PET-OMAD-S (machine-learned potential) gives InGaSb2 (P3m1) a G_Hill of 20.93 GPa, a Hill-averaged Young's modulus of 54.16 GPa, an elastic stiffness constant C11 of 70.89 GPa, an elastic stiffness constant C12 of 31.72 GPa, an elastic stiffness constant C13 of 24.80 GPa and an elastic stiffness constant C33 of 89.85 GPa. r²SCAN predicts that CsNaOsO₄ (I4̄) has a calculated band gap Eg of 1.43 eV. HSE gives Ag₂AlBSe₄ (I4̄) (remark: doubtful: it includes the strain energy of another functional's geometry) a formation energy from the elements of -0.46 eV atom⁻¹. MACE-MPA-0 (machine-learned potential) predicts that CaSb₂HfO₆ (R3) has a softest optical mode frequency at q = 0 (negative if unstable) of 56.57 cm-1. HISS+SOC predicts that RuPdO₂ (R3̄m) has a D(E) averaged from about 0.2 eV below to about 0.2 eV above EF of 0.691 states/eV per atom and a ⟨vF⟩ of 2.484 10⁵ m/s. GGA-PBEsol predicts that Sr₂HfAlO₆ (Fm3̄m) has a formation energy from the elements of -3.12 eV atom⁻¹. PBE0 predicts that B₅P₂AsBi₂ (C2) has a calculated band gap Eg of 2.19 eV. MACE-MPA-0 (machine-learned potential) predicts that Nb4Rh4SbP3 (P-43m) has a softest optical mode frequency at q = 0 (negative if unstable) of -36.47 cm-1.